{"formula": "Sr3Ga2Al2", "sg": "C2/m", "case": "substitutional zinc on the aluminum site, 1 in 8", "xc": "PET-MAD-S 1.6 (machine-learned potential)", "substitution energy E_sub [eV]": 0.1}
{"formula": "Zr4VMo5Ir2", "sg": "Amm2", "xc": "DFT-PBEsol", "E_f [eV/atom]": -0.4}
{"formula": "ordered Ga0.5Al0.5P0.75As0.25", "sg": "P3m1", "case": "(11-20) facet, 3.9 Å film", "xc": "HISS+SOC", "calculated E_g (direct) [eV]": 3.187}
{"formula": "ordered SbGaS0.5Te1.5Se", "sg": "Cm", "xc": "r2SCAN+D3(BJ)", "average volume per atom [A^3/atom]": 27}
{"formula": "CuPtSb", "sg": "Cmce", "case": "(110) facet, 9.8 Å film", "xc": "HSE12s", "N(E) within ~0.2 eV of E_F [states/eV per atom]": 0.347}
{"formula": "CdZn5S5Se", "sg": "Cm", "case": "neutral antisite selenium on the sulfur sublattice (site 4 of 5), 36-atom cell", "xc": "DFT-HSE06", "calculated widest gap in the density of states around E_F [eV]": 2.523, "calculated energy separation between the highest filled and lowest empty states [eV]": 2.523}
{"formula": "Hf2S", "sg": "P63/mmc", "case": "(10-11) surface, 11.2 Å film", "xc": "TASK", "N(E) within ~0.2 eV of E_F [states/eV per atom]": 0.465}
{"formula": "NaBaAgSnSe4", "sg": "I-4", "case": "(100) facet, 7.4 Å film", "xc": "r2SCAN+SOC", "E_vac − E_VBM [eV]": 5.6}
{"formula": "WTiMo2S8", "sg": "P3m1", "case": "Nb substituting for Mo (site 1 of 2), 1 in 6", "xc": "HSE06+D3(BJ)", "substitution energy E_sub [eV]": -0.5}
{"formula": "GaAl2B2P2N3", "sg": "Cm", "xc": "DFT-r2SCAN", "average volume per atom [A^3/atom]": 12}
{"formula": "LaNi2BiAs", "sg": "P4/nmm", "case": "(100) surface, 4.4 Å film", "xc": "PBEsol+DMFT", "largest paramagnetic-state d-shell local moment at long times [μ_B]": 0.131, "largest instantaneous d-shell magnetic moment [μ_B]": 1.020, "quasiparticle mass enhancement": 1.335}
{"formula": "Sc2CoAl4Ge2", "sg": "I4/mmm", "case": "(100) facet, 8.0 Å film", "xc": "PET-OMat-S (machine-learned potential)", "surface energy per unit area [J m-2]": 1.3}
{"formula": "Pd2Au8Ag", "sg": "C2/m", "case": "(001) facet, 12.3 Å film", "xc": "DFT-HSE06", "calculated VBM–CBM gap [eV]": 0.0}
{"formula": "InAl6N7", "sg": "Imm2", "case": "Mg substituting for Al (site 2 of 3), 16.7% Mg", "xc": "DFT-r2SCAN", "a-axis lattice constant [Å]": 3.138, "lattice parameter b [Å]": 22.50, "lattice parameter c [Å]": 4.546, "avg. dopant–NN distance (4 neighbors) [Å]": 2.072, "relative change in volume per atom [%]": 3.707}
{"formula": "ordered W0.625Mo0.375", "sg": "Pmm2", "case": "neutral oxygen interstitial, 32-atom cell", "xc": "BEEF-vdW", "N(E) within ~0.4 eV of E_F [states/eV per atom]": 0.567}
{"formula": "Ga7N3As4", "sg": "R3", "xc": "DFT-r2SCAN", "a-axis lattice constant [Å]": 9.602, "lattice parameter c [Å]": 8.935}